Calculated properties

At the r2SCAN level, antifluorite K2Te (+2% uniaxial strain along [001], other dimensions held) (remark: doubtful) shows a hole conductivity effective mass (directional harmonic mean) of 2.596 m_e.